DFT results

compound & symmetry & case & functional & remark & result \\
\hline
TiMoGe2Si2 & No. 38 & [001] axis strained uniaxially by -1% & r2SCAN & - & longest Si bond length in the first coordination shell 2.714 Å; average Poisson strain 0.235 % \\
PbSi3CGe3 & No. 38 & (010) biaxial strain, ε = +0.75% & r2SCAN & - & longest Si bond length in the first coordination shell 2.148 Å; strain along the (010) plane normal -0.622 % \\
open-framework Si (Si24) & Cmcm & - & HSE06 & - & longest Si bond length in the first coordination shell 2.375 Å \\
GdSiO & No. 12 & [11-20] axis strained uniaxially by -1% & PBEsol & - & longest Si bond length in the first coordination shell 2.398 Å; average Poisson strain 0.275 % \\
CrB-type YSi & - & - & r2SCAN & - & longest Si bond length in the first coordination shell 2.497 Å \\
C49 TiSi2 & Cmcm & - & r2SCAN & - & longest Si bond length in the first coordination shell 3.147 Å \\
Sn3Si2Ge & No. 44 & (001) biaxial strain, ε = -1.5% & HSE06 & - & longest Si bond length in the first coordination shell 2.593 Å; strain along the (001) plane normal 1.232 % \\
Sn4PbGeSi2 & No. 8 & (001) biaxial strain, ε = -1.5% & r2SCAN & - & longest Si bond length in the first coordination shell 2.663 Å; strain along the (001) plane normal 1.167 % \\
CuSiO3 & No. 51 & - & r2SCAN+D3(BJ) & not the ground state & longest Si bond length in the first coordination shell 1.661 Å \\
Sn5Ge2Si3 & Imm2 & -0.8% biaxial strain in the (100) plane & r2SCAN & - & longest Si bond length in the first coordination shell 2.603 Å; strain along the (100) plane normal 0.600 % \\
Si2CGe & No. 31 & - & r2SCAN & - & longest Si bond length in the first coordination shell 2.010 Å \\
orthorhombic PtSi & - & [001] axis strained uniaxially by -2% & r2SCAN & - & longest Si bond length in the first coordination shell 2.874 Å; average Poisson strain 0.718 % \\
dehydroxylated pyrophyllite (Al2Si4O11) & P-1 & -0.75% uniaxial strain along [010] & r2SCAN+D3(BJ) & - & longest Si bond length in the first coordination shell 1.636 Å; average Poisson strain 0.175 % \\
Ge5Si3 & No. 8 & (010) biaxial strain, ε = -1% & HSE06 & - & longest Si bond length in the first coordination shell 2.407 Å; strain along the (010) plane normal 0.455 % \\
Si5C & No. 44 & at p = 4.5 GPa & PBEsol & - & longest Si bond length in the first coordination shell 2.316 Å; volume change -3.586 % \\
WSi3C4 & No. 38 & - & r2SCAN & - & longest Si bond length in the first coordination shell 1.967 Å \\